1. TiNbN2 [P-6m2]: PBEsol resistivity times mean free path, ρλ (mean over directions) 12.22 10⁻¹⁶ Ω m², resistivity times mean free path, ρλ (in the basal plane) 10.03 10⁻¹⁶ Ω m², resistivity times mean free path, ρλ (along c) 21.77 10⁻¹⁶ Ω m², Poisson's ratio (Hill average) 0.243, longitudinal speed of sound in a polycrystal 8.942 km/s, transverse speed of sound in a polycrystal 5.210 km/s